K4ZnP2 in R-3m, +1% biaxial strain in the (0001) plane by PBEsol (remark: doubtful) => mean electronic relative permittivity 4.741, long-wavelength refractive index (mean over directions) 2.178